Simulation summary

When an ordered monolayer of the phosphonic acid C4H11O3P (R-PO(OH)2 → RPO3* + H2, R = butyl) on pristine Al(111) (areal density 4.15 nm⁻², 2-molecule supercell) is calculated with optB88-vdW on rev-vdW-DF2 geometries (remark: this kind of calculation missed its lab check; such changes were mostly too negative; noisy by about 0.05 eV; a thicker slab binds a little more weakly), the work function difference (coated minus uncoated) is -1.08 eV.
We ran r2SCAN on an B atom inserted into amorphous TiSi (initially placed in the largest voids and relaxed, averaged over sites) (remark: this method missed its lab check; a learned potential made the glass; the glass settled further at some sites; single hops understate the barrier to diffusion) and found that its lowest single-hop migration barrier is 0.81 eV and its E_sol(TS) of the lowest-barrier hop, ref. bulk B is 0.84 eV.
When the (C_O–Sc_Hf) defect complex in ordered Hf0.5Zr0.5O2 (space group Pc, monoclinic) (polar orthorhombic phase, Hf and Zr in alternate (001) planes, charge 0, spin 1/2, on the O site with 2 Hf and 1 Zr at a mean 2.11 Å, about C1 symmetry, nucleus: Zr with 6 O at 2.04 to 2.34 Å and 1 C at 2.36 Å, 2.36 Å from the atom with the most spin) is calculated with PBEsol on HSE06 geometries (remark: this charge is never the stable one; the isotropic part is numerically unsure by about 3 MHz; the isotropic part lacks core polarization), the isotropic hyperfine parameter a for zirconium-91 is -76.4 MHz.
We ran r2SCAN on interstitial H in amorphous In-Y oxide (In:Y = 5:1) (charge +1, as a hydroxyl whose O is bonded to In at 2.18 Å, Y at 2.49 Å, Y at 2.83 Å, with the next O 2.09 Å from H) (remark: a learned potential made the glass; this method's wavenumbers just missed their lab check) and found that its O-H stretching vibration wavenumber without anharmonic correction is 3630 cm-1, its R_O-H is 0.972 Å and its QB(H) is 0.57 e.
We ran optB88-vdW//rev-vdW-DF2 on the reaction MoH2Cp2* + H* → MoHCp2* + H2* on Si-terminated Mo5Si3(110) (remark: this method puts whole depositions too far uphill) and found that its surface reaction energy ΔE, each adsorbate in its own cell is 0.26 eV.
We ran r2SCAN on the (P_Ge–Sn_Ge) defect complex in diamond-cubic Ge (expt. lattice, Q = +1) and found that its ⟨q_Bader⟩ over 3 Ge atoms at 3.0 Å from the defect centre is 0.16 e, its ⟨q_Bader⟩ over 2 Ge atoms at 3.2 Å from the defect centre is -0.09 e, its Bader charge of one Ge atom 3.3 Å from the defect center is -0.09 e, its ⟨q_Bader⟩ over 2 Ge atoms at 4.1 Å from the defect centre is 0.00 e, its ⟨q_Bader⟩ over 3 Ge atoms at 4.2 Å from the defect centre is 0.00 e and its ⟨q_Bader⟩ over 3 Ge atoms at 5.0 Å from the defect centre is 0.00 e.
When an O atom (bonded to 4 In; 2.99 Å from the defect) at an O vacancy holding one H (charge -1; as H on metal; the missing O was bonded to 2 In and 1 Ga; nearest metals In at 1.6 Å, In at 2.1 Å, Ga at 2.4 Å, Zn at 3.6 Å and In at 3.9 Å) in amorphous oxide with a metal composition of In:Ga:Zn = 10:1:1 is calculated with LAK on r²SCAN geometries (remark: such values missed their lab check; a learned potential made the glass; it may ionize in a larger cell; metals trap two of the electrons, and in HSE06 such forms are almost never as stable as charge +1), the ¹⁷O quadrupolar coupling constant C_Q is -3.04 MHz.
When the product complex of the gas-phase protolysis Rh(C2H4)2Cp + CH3SH → Rh(C2H4)2(CH3S) + CpH (in the singlet electronic state) is calculated with ωB97X-D3(BJ), the H–C distance (bond formed in the reaction) is 1.10 Å and the Mayer bond order for the hydrogen–carbon bond established in the course of the reaction is 0.95.
When Si–H bond cleavage in the silicon cluster model Si(SiH3)3-H by HF2⁻ in aqueous solution (associative pathway, 4 additional explicit waters, etchant concentration 1 mol/L) is calculated with r²SCAN-D4/SMD//B3LYP-D4 (remark: this method missed its lab check; the change with temperature is unreliable), the log10 of the reaction rate per bond in 1/s from the Eyring equation at 80 °C with 1 M etchant is -0.3.
When (CH3)2NNH2* on NH-precovered Ir(111), 7.8 NH nm⁻² (A = 1.03 nm²) is calculated with optB88-vdW//rev-vdW-DF2 (remark: the same calculation in rev-vdW-DF2 missed its lab check on clean surfaces; the layer has a lower arrangement that the search missed), the adsorption energy E_ads (negative = bound) is -0.86 eV.
When a 3-layer stack of WSi2N4 in AbBcBbA BcCaCcB CbBaBbC stacking (sites lettered from the bottom, anions in capitals) is calculated with optB86b-vdW (remark: not checked against measurements; this method probably binds layers somewhat too strongly), the layer-layer binding energy per vdW interface is 28.77 meV Å⁻².
When gaseous CdMe (name: methylcadmium) is calculated with binary-encounter-Bethe (BEB) theory on G0W0 levels//ωB97X-D3(BJ) (remark: this method missed its lab check), the peak total electron-impact ionisation cross-section is 8.60 Å².
We ran r2SCAN on Nb migration by the interstitial mechanism in V2AlC (space group P63/mmc) (remark: not checked against measurements) and found that its in-plane migration barrier, (001) plane is 1.54 eV, its upper-bound activation energy for migration in three dimensions is 4.96 eV and its formation energy of the highest transition state for Nb migration, referenced to bulk Nb is 5.75 eV.
We ran r²SCAN+rVV10 on rock salt AlN with In on 12.5% of the cation sites and Gd on 12.5% of the cation sites (stress-free, one quasi-random Al36In6Gd6N48 cell) and found that its volume per cation is 19.79 Å³.
When Pca21 Y:HfO2 (6.25% Y on the cation sublattice, 1.56% compensating V_O on the O sublattice, dopants filling adjacent (001) cation planes in sequence) (uniform P → −P switching, O through the cation planes via Pbcm, unstressed Hf30Y2O63 cell) is calculated with HSE06 on r²SCAN+rVV10 geometries, the calculated band gap (at the transition state) is 4.7 eV.
When a Ru atom (in O2Ru; bonded to 2 O, and to 2 Si of the surface) of reacted RuO4 (split into O2Ru (on Si) and 2 × O (on Si)) on Si(100)-(2×1), with one F on each dimer atom (coverage 0.85 per nm²) is calculated with HSE06 ΔSCF on r²SCAN+rVV10 geometries (remark: not checked against measurements; other products may be lower; less sure, as electrons probably drifted into a level that the hole pulls down; less sure for a transition metal in a compound), the Ru 3d5/2 core-level shift with respect to Ru bound to 4 O atoms in gaseous RuO4 is -7.54 eV.
We ran PBEsol on polar orthorhombic (Pca21) HfO2 with Sr on 3.12% of the cation sites, compensating vacancies on 1.56% of the O sites and uncompensated vacancies on 1.56% of the O sites (stress-free, one quasi-random Hf31SrO62 cell) (remark: not checked against measurements) and found that its mean static k value at fixed strain is 22.6, its tr(ε∞)/3 is 5.26, its static k value along the long a-axis at fixed strain is 20.2, its low-frequency dielectric constant along [010], clamped cell is 24.3 and its static relative permittivity εr along the polar c-axis at constant strain is 23.2.
When a Ga atom (neighbours O at 1.85, 1.87, 1.93 and 2.02 Å; H at 1.72 Å; nearest metal Ga at 2.89 Å; 1.72 Å from the defect) at interstitial H (charge -1; as H on metal; nearest metals Ga at 1.7 Å, In at 1.9 Å, Ga at 3.0 Å, Ga at 3.3 Å and In at 3.3 Å) in amorphous In-Ga oxide (In:Ga = 1:2) is calculated with r2SCAN (remark: such values missed their lab check; a learned potential made the glass; usually not the lowest form at this charge), the NQCC C_Q for Ga-71 is -11.4 MHz and the asymmetry parameter of the nuclear quadrupole interaction is 0.11.
When the reaction Si-O + H2S → Si-SH + H-O of one molecule with one Si-O bond in HfSiO4 in the amorphous state (attack on Si bonded to 4 O, cleaving one typical 1.62 Å bond to O that bridges 2 Si at 138°) is calculated with PBE0-D3(BJ) on r²SCAN+rVV10 geometries (remark: not checked against measurements; a learned potential made the glass; the search is unsure in glasses with a metal), the energy of the pre-reaction complex relative to the gas-phase molecule and the bare glass is -0.06 eV.
When Al(CH3)3 on I/Mo(110) at an I precoverage of 5.3 atoms/nm² (A = 1.12 nm²) is calculated with r²SCAN+rVV10//rev-vdW-DF2 (remark: the same calculation in rev-vdW-DF2 missed its lab check on clean surfaces), the adsorption energy E_ads (negative = bound) is -0.54 eV.
We ran r²SCAN+rVV10//rev-vdW-DF2 on the reaction Ru(CH2C(CH)CH2)(CO)3* → Ru(CO)3* + CH2C(CH)CH2* on Ru(0001) precovered with 12.6 O per nm² (A = 1.59 nm²) (remark: this method puts whole depositions too far uphill) and found that its surface reaction energy ΔE, each adsorbate in its own cell is -0.99 eV.
When a Hf_Mg center in MgO (space group Fm-3m, cubic) (q = +1, 1 unpaired spin) is calculated with r²SCAN + T-matrix (remark: not checked against measurements; the defect's scattering is probably a little low; a charged defect's resonance can depend on the cell's size; leaves out scattering by the defect's spin or reorientation), the lowest phonon resonance frequency (sharp or broad resonance) in the scattering phase shifts is 3.8 THz.
When interstitial O in the subsurface of Co/Si-terminated CoSi2(110) (most favorable subsurface site in the 2.15–4.3 Å depth range for the most weakly adsorbed atom at a coverage of 9.9 O atoms per nm² (8 per supercell), the rest left on the surface) is calculated with rev-vdW-DF2, the magnitude of the largest host-atom displacement from all O in the simulation cell is 0.95 Å and the elastic energy stored in the cell's host lattice by all its oxygen atoms is 6.41 eV.
We ran HSE06 on r²SCAN geometries on an O atom (bonded to 2 Ga and 2 Zn; 2.67 Å from the defect) at interstitial H (charge -1; as H on metal; nearest metals In at 1.9 Å, Ga at 1.9 Å, Zn at 2.0 Å, Ga at 3.1 Å and Ga at 3.3 Å) in amorphous oxide with a metal composition of In:Ga:Zn = 1:3:2 (remark: such values missed their lab check; a learned potential made the glass; usually not the lowest form at this charge) and found that its ¹⁷O quadrupolar coupling constant C_Q is -2.56 MHz.
When rutile SnO2(110), initially clean, with 9.3 adsorbed H per nm² (cell area 1.29 nm²) is calculated with r²SCAN+rVV10 (remark: a rebuilt layer, which a real surface needn't reach; sensitive to the slab's thickness), the mean Bader charge before modification of surface O bonded to 1 H of the added atoms is -1.25 e, the mean net atomic charge (Bader) after modification, surface O with 1 added H neighbors is -1.27 e, the avg. O-Sn back bond length, surface before modification, intact bonds, surface O with 1 added H is 2.019 Å and the avg. O-Sn back bond length, modified surface, intact bonds, surface O with 1 added H is 2.133 Å.
We ran transition-state theory with Eckart tunneling on ωB97M-V//ωB97X-D3(BJ) on the gas-phase proton-transfer reaction SiH3N(CH3)2 + CH3C(O)OH → SiH3OC(CH3)(O) + HN(CH3)2 (remark: this method missed its lab check on rates; overstated, as the saddle lies below the reactants) and found that its log10 k at 100 °C (high-pressure limit, k in cm³ molecule⁻¹ s⁻¹) is -12.4, its log10 k at 200 °C (high-pressure limit, k in cm³ molecule⁻¹ s⁻¹) is -13.0, its log10 k at 300 °C (high-pressure limit, k in cm³ molecule⁻¹ s⁻¹) is -13.4 and its log10 k at 400 °C (high-pressure limit, k in cm³ molecule⁻¹ s⁻¹) is -13.6.
We ran r²SCAN ΔSCF on the (Al_Ge–P_Ge) defect complex in alpha-quartz GeO2 (space group P3_121, trigonal) (charge 0, atom: Al with 4 O at 1.72 to 1.81 Å, part of the defect) (remark: such values missed their lab check, which had only other elements) and found that its Al 2p core-level binding energy shift relative to substitutional Al on the Ge site in charge state -1 is 1.08 eV, its Al 2p BE shift due to initial-state effects, relative to the Al-on-Ge defect at q = -1 is 1.02 eV and its Al 2p XPS shift due to final-state effects (referenced to aluminum substituting for germanium in the -1 charge state) is 0.06 eV.
We ran r²SCAN+rVV10 on one triplet O2 molecule in HfO2 in the amorphous state (at one cell's bottleneck, in a ring of 4 Hf and 4 O atoms, centred 1.77 Å from the nearest atom of the undisturbed glass, closest contact O to O 2.09 Å, at the transition state) (remark: a learned potential made the glass; the search can miss sites where the gas takes an electron or reacts; for the intact gas, which may also react with the glass; the gas is partly an ion, which semilocal DFT favours; some of the gas's spin passes to the glass; a lower path may be missing) and found that its rigid-host harmonic ω_max of the guest is 930 cm-1, its rigid-host harmonic frequency ω of guest mode 2 (in descending order of frequency) is 430 cm-1, its harmonic vibrational frequency of the guest's 3rd highest mode with the glass atoms frozen is 390 cm-1, its harmonic vibrational frequency of the guest's 4th highest mode with the glass atoms frozen is 330 cm-1 and its harmonic vibrational frequency of the guest's 5th highest mode with the glass atoms frozen is 300 cm-1.
We ran r²SCAN+rVV10 on an In atom (bonded to 3 C, and to N of the surface) of intact adsorbed InMe3 on bare GaN (10-10) substrate (coverage = 1.01/nm2) (remark: at best metastable, as a reacted form is lower) and found that its shortest In–C bond is 2.17 Å, its maximum In–C bond length is 2.24 Å, its distance from adsorbate In to the bonded surface N atom is 2.32 Å and its height along the surface normal, measured from the adsorbate-free slab's topmost heavy atom is 2.1 Å.
When an Ag_Zr center in baddeleyite (ZrO2) (net magnetization 0 μB (q = -1), 1 μB (q = -2)) is calculated with DD-r²SCAN (remark: such values missed their lab check), the E(q = -1, Req of q = -2) − E(q = -1, Req of q = -1) is 1.18 eV, the Huang–Rhys factor S for relaxation in charge state -1 from the geometry of charge state -2 is 32, the effective phonon energy ħΩ in charge state -1, along the -1/-2 configuration coordinate is 31 meV, the E(q = -2, Req of q = -1) − E(q = -2, Req of q = -2) is 1.26 eV, the Huang–Rhys factor S for relaxation in charge state -2 from the geometry of charge state -1 is 38 and the effective phonon energy ħΩ in charge state -2, along the -1/-2 configuration coordinate is 28 meV.
When a Zn atom (bonded to 5 O; 3.80 Å from the defect) at an O vacancy holding one H (charge -1; as H on metal; the missing O was bonded to 4 Zn; nearest metals Zn at 1.7 Å, Zn at 1.8 Å, Zn at 1.9 Å, Zn at 2.1 Å and Zn at 3.2 Å) in amorphous In-Zn-O with In:Zn = 1:5 is calculated with r2SCAN (remark: such values missed their lab check; a learned potential made the glass; it may ionize in a larger cell; metals trap two of the electrons, and in HSE06 such forms are almost never as stable as charge +1), the ⁶⁷Zn quadrupole coupling constant (C_Q) is 20.4 MHz and the asymmetry parameter of the nuclear quadrupole interaction is 0.64.
When a N_i center in Ta (space group Im-3m, cubic) (ground-state site, N–Ta coordination number 6, nitrogen uptake from NH3 with H2 evolution) is calculated with r2SCAN (remark: this method missed its lab check on heats of solution), the solution energy E_sol excluding zero-point energy is -1.95 eV and the solution energy E_sol including zero-point energy is -2.36 eV.